Calculated properties

orthorhombic As4N6O [Pnnm, orthorhombic]
functional: r²SCAN+D4
calculated band gap: 2.94 eV

tetragonal In3ZnCo4 [P4/mmm, tetragonal]
functional: r2SCAN
elastic constant C33: 231.3 GPa
elastic constant C44: 99.38 GPa
Poisson's ratio (Hill average): 0.293
longitudinal speed of sound in a polycrystal: 5.205 km/s
transverse speed of sound in a polycrystal: 2.814 km/s
elastic Debye temperature: 389.3 K

hexagonal USb (uranium antimonide) [P63/mmc, hexagonal], NiAs-type before relaxation
functional: PET-OMat-S (machine-learned potential)
formation energy: -0.08 eV per atom
experiment: USb (Fm-3m): formation enthalpy -138.5 kJ/mol (298.15 K, direct reaction calorimetry)

tetragonal GaCoSc2 [P4/mmm, tetragonal]
functional: r2SCAN
remark: without LO-TO splitting
highest zone-center phonon frequency: 266 cm⁻¹

CmCl3 [P63/m], +1.2% shear strain between [11-20] and [1-100]
functional: HSE06
calculated band gap: 5.43 eV

MgScIn6 [P4/mmm]
functional: HSE06
remark: doubtful: it includes the strain energy of another functional's geometry
formation energy: -0.19 eV per atom

B2 CuSc [Pm-3m]
functional: PBEsol
remark: without LO-TO splitting
highest zone-center phonon frequency: 194 cm⁻¹

monoclinic Cu2AgFrS2 [C2/c, monoclinic], chemically ordered, C2/c
functional: r2SCAN
volume: 29.7 Å³ per atom